Simulation summary

[DFT (PBEsol)] tetragonal In₂AlN₃ [I-4m2], (100) slab, slab thickness = 8.4 Å: computed minimum direct band gap = 0.660 eV
[r2SCAN+rVV10] orthorhombic MoSSe [Pmma], atomically thin sheet, layer count 2: computed minimum direct band gap = 1.628 eV